Simulation summary

| crystal | case | functional | remark | result |
|---|---|---|---|---|
| Ge(100)-(2×1), with one H on each dimer atom | etch step (*Ge)2Ge(OH)2 + H2O(g) → (*Ge)Ge(OH)3 + *GeH (H2O breaking the Ge-Ge back bond; once the site has reacted with 1 H2O), 1.28 nm² cell | transition-state theory on rev-vdW-DF2//r2SCAN+rVV10 | r2SCAN+rVV10 missed its lab check on barriers | log10 of the reaction rate per free site in s⁻¹ from the gas phase at 1 Torr and 25 °C -14.2; log10 of the reaction rate per free site in s⁻¹ from the gas phase at 1 Torr and 250 °C -6.9; log10 of the reaction rate per free site in s⁻¹ from the gas phase at 1 Torr and 600 °C -2.9; log10(k/s⁻¹) for barrier crossing from the adsorbed state at 25 °C -10.7; log10(k/s⁻¹) for barrier crossing from the adsorbed state at 250 °C -0.5; log10(k/s⁻¹) for barrier crossing from the adsorbed state at 600 °C 5.0 |
| α-cristobalite SiO2(101) with 4.9 single silanols per nm² | reaction O-Zr(NEtMe)3* + H2 → O-ZrH(NEtMe)2* + HNEtMe (co-reactant's ligand exchange; following O-H* + Zr(NEtMe)4 → O-Zr(NEtMe)3* + HNEtMe; the grafted Zr is bonded to one O and one OH of the surface), 1.63 nm² cell | transition-state theory on HSE06-D3(BJ)//r2SCAN+rVV10 | r2SCAN+rVV10 missed its lab check on barriers; a barrierless path may exist; the products lie above the transition state | log10 of the reaction rate per free site (s⁻¹) from the gas phase at 1 Torr and 100 °C -9.2; log10 of the reaction rate per free site (s⁻¹) from the gas phase at 1 Torr and 200 °C -6.4; log10 of the reaction rate per free site (s⁻¹) from the gas phase at 1 Torr and 300 °C -4.6; log10 of the reaction rate per free site (s⁻¹) from the gas phase at 1 Torr and 400 °C -3.4 |
| Si(100)-(2×1) passivated with one Cl per dimer atom (two per dimer) | etch step (*Si)SiCl3 + Br(g) → *Si• + SiBrCl3(g) (Br• breaking the last Si-Si back bond; once the site has reacted with 2 Cl2), simulation cell with a 1.18 nm² cross-section parallel to the surface | transition-state theory on RPBE//r2SCAN+rVV10 | r2SCAN+rVV10 missed its lab check on barriers; a lower path may exist; includes the strain of a crowded layer; semilocal DFT tends to lower or remove radicals' barriers; without the halogen atom's spin-orbit coupling | log10 of the reaction rate per free site (s⁻¹) from the gas at 1 Torr and 25 °C -5.9; log10 of the reaction rate per free site (s⁻¹) from the gas at 1 Torr and 250 °C -1.5; log10 of the reaction rate per free site (s⁻¹) from the gas at 1 Torr and 600 °C 0.9 |
| LaCl3(10-10) | ligand transfer Cl* + Al(CH3)3 → CH3* + AlCl(CH3)2, which hands CH3 to a top La atom (originally bonded to 8 Cl), 1.96 nm² cell | transition-state theory on ωB97M-V//r2SCAN+rVV10 | r2SCAN+rVV10 missed its lab check on barriers; a lower path may exist; the products lie above the transition state | log10 of the reaction rate per free site (s⁻¹) from the gas at 1 Torr and 150 °C -7.7; log10 of the reaction rate per free site (s⁻¹) from the gas at 1 Torr and 250 °C -6.4; log10 of the reaction rate per free site (s⁻¹) from the gas at 1 Torr and 350 °C -5.5; log10(k/s⁻¹) from the adsorbed state at 150 °C -6.0; log10(k/s⁻¹) from the adsorbed state at 250 °C -2.6; log10(k/s⁻¹) from the adsorbed state at 350 °C -0.2 |
| Si$_{0.5}$Ge$_{0.5}$(100)-(2×1), with one Cl on each dimer atom | etch step (*Ge)(*Si)GeCl2 + Cl(g) → (*Ge)GeCl3 + *Si• (Cl• breaking the Ge-Si back bond, from the Ge side; once the site has reacted with 1 Cl2), at a site where one Ge atom starts bonded to Cl at 2.18, Cl at 2.27, Si at 2.44, Ge at 2.53 Å, 1.22 nm² cell | transition-state theory on HSE06-D3(BJ)//r2SCAN+rVV10 | this method missed its lab check on barriers; includes the strain of a crowded layer; one random arrangement of the alloy; semilocal DFT tends to lower or remove radicals' barriers; the path was followed in a higher electronic state; the saddle may be that of another motion; without the halogen atom's spin-orbit coupling | log10 of the reaction rate per free site (s⁻¹) from the gas at 1 Torr and 25 °C 4.2; log10 of the reaction rate per free site (s⁻¹) from the gas at 1 Torr and 250 °C 4.2; log10 of the reaction rate per free site (s⁻¹) from the gas at 1 Torr and 600 °C 4.3 |
| GaN (10-10) facet with one Ga–NH$_2$ bond per top Ga and one N–H bond per top N | reaction N-GaMe2* + N → N-GaMe(CH2)* + NH (hydrogen abstraction by a radical; following N-H* + GaMe3 → N-GaMe2* + CH4; the grafted Ga is bonded to one N and one NH2 of the surface), calculated in a cell of 0.99 square nanometers | transition-state theory on HSE06-D3(BJ)//r2SCAN+rVV10 | not checked against measurements; the products lie above the transition state | log10 of the reaction rate per free site (s⁻¹) from the gas phase at 1 Torr and 100 °C -2.7; log10 of the reaction rate per free site (s⁻¹) from the gas phase at 1 Torr and 200 °C -1.1; log10 of the reaction rate per free site (s⁻¹) from the gas phase at 1 Torr and 300 °C 0.0; log10 of the reaction rate per free site (s⁻¹) from the gas phase at 1 Torr and 400 °C 0.8 |
| hydroxylated rutile-SnO$_2$(110) carrying 4.7 terminal OH nm⁻² and 4.7 bridging OH nm⁻² | reaction OH* + AcOH → OAc* + H2O (surface group's replacement), cell cross-section 1.29 nm² parallel to the surface | transition-state theory on ωB97M-V//r2SCAN+rVV10 | not checked against measurements; sensitive to the slab's thickness | log10 of the reaction rate per free site in s⁻¹ from the gas at 1 Torr and 100 °C -4.8; log10 of the reaction rate per free site in s⁻¹ from the gas at 1 Torr and 200 °C -3.9; log10 of the reaction rate per free site in s⁻¹ from the gas at 1 Torr and 300 °C -3.3; log10 of the reaction rate per free site in s⁻¹ from the gas at 1 Torr and 400 °C -2.8; log10(k/s⁻¹) from the adsorbed state at 100 °C -1.4; log10(k/s⁻¹) from the adsorbed state at 200 °C 1.4 |
| clean GaAs(001)-c(4×4)α | reaction Si2H6(g) → SiH3* + SiH3* (dissociative adsorption; SiH3 goes to the Ga atom and SiH3 to the As atom) at the two atoms of one dimer (bare Ga and bare As), the dimer is the middle one of its block, 1.28 nm² cell | transition-state theory on RPBE//r2SCAN+rVV10 | r2SCAN+rVV10 missed its lab check on barriers | log10 of the reaction rate per free site in s⁻¹ from the gas at 1 Torr and 400 °C -8.6; log10 of the reaction rate per free site in s⁻¹ from the gas at 1 Torr and 550 °C -6.6; log10 of the reaction rate per free site in s⁻¹ from the gas at 1 Torr and 700 °C -5.2 |